Formula & Symmetry & Functional & Theoretical bandgap [eV] \\
\hline
BaZnSe$_{2}$ & P3m1 & AM05 & 0.60 \\